Computed values

PBEsol run on Al3NO3 [No. 166], -1% uniaxial strain along [0001] finished: volume per atom = 9.1 Å³ per atom